{"formula": "scandium and niobium co-doped tetragonal-phase ZrO₂ (P42/nmc), at 3.12% and 3.12% of cation sites, respectively", "case": "0 GPa, Zr₃₀ScNbO₆₄ quasirandom supercell, single configuration", "xc": "hybrid DFT (HSE06)", "remark": "not checked against measurements", "orientationally averaged ε∞": 4.75}
{"formula": "monoclinic P21/c Hf₀.₇₅Zr₀.₂₅O₂ with 12.5% cation-site Al doping and 3.12% of O sites vacant for charge compensation", "case": "0 GPa, Hf₂₁Zr₇Al₄O₆₂ quasirandom supercell, single configuration", "xc": "DFT-LDA", "remark": "not checked against measurements", "orientationally averaged ε∞": 4.80}
{"formula": "monoclinic P21/c phase of ZrO₂ with 12.5% of its cations replaced by silicon atoms grouped on neighbouring sites", "case": "Zr₂₈Si₄O₆₄ supercell, cell shape and volume relaxed to zero stress", "xc": "hybrid DFT (HSE06)", "remark": "not checked against measurements", "orientationally averaged ε∞": 4.32}
{"formula": "P21/c-phase ZrO₂ with 12.5% Ge on cation sites, the dopants filling adjacent cation planes in turn, with the plane normal along the polar phase's b axis", "case": "Zr₂₈Ge₄O₆₄ supercell, cell shape and volume relaxed to zero stress", "xc": "DFT (PBEsol)", "remark": "not checked against measurements", "orientationally averaged ε∞": 5.21}
{"formula": "yttrium and phosphorus co-doped tetragonal-phase Hf₀.₅Zr₀.₅O₂ (P42/nmc), at 9.38% and 9.38% of cation sites, respectively", "case": "0 GPa, Hf₁₃Zr₁₃Y₃P₃O₆₄ quasirandom supercell, single configuration", "xc": "r2SCAN+rVV10", "remark": "not checked against measurements; the tetragonal cell is distorted, and is tetragonal only on average", "orientationally averaged ε∞": 4.61}
{"formula": "polar o-Hf₀.₅Zr₀.₅O₂ with 18.8% of the cations replaced by Fe and 4.69% of the O sites left vacant as compensation", "case": "0 GPa, Hf₁₃Zr₁₃Fe₆O₆₁ quasirandom supercell, single configuration", "xc": "DFT (r2SCAN)", "remark": "not checked against measurements; an electronic state is unsure", "orientationally averaged ε∞": 5.14}
{"formula": "polar orthorhombic (Pca21) ZrO2 with La on 6.25% of the cation sites and Mo on 3.12% of the cation sites", "case": "stress-free, one quasi-random Zr29La2MoO64 cell", "xc": "hybrid DFT (HSE06)", "remark": "not checked against measurements", "orientationally averaged ε∞": 4.68}
{"formula": "P42/nmc tetragonal Hf₀.₅Zr₀.₅O₂ containing 25% cerium on the metal sites", "case": "0 GPa, Hf₁₂Zr₁₂Ce₈O₆₄ quasirandom supercell, single configuration", "xc": "hybrid DFT (HSE06)", "remark": "not checked against measurements; the tetragonal cell is distorted, and is tetragonal only on average", "orientationally averaged ε∞": 4.84}